At the WC level, Au (gold) shows a near-Fermi-level density of states (DOS, window half-width ≈ 0.4 eV) of 0.305 states/eV per atom.